| Crystal | Symmetry | Functional | Result |
|---|---|---|---|
| CsPb₂₆Se₂₆F | R3m, No. 160 | HSEsol | theoretical energy band gap 0.86 eV |
| Sc₅Os₄In(101) surface | P4/m, No. 83 | r2SCAN meta-GGA | surface energy γ 1.94 J/m² |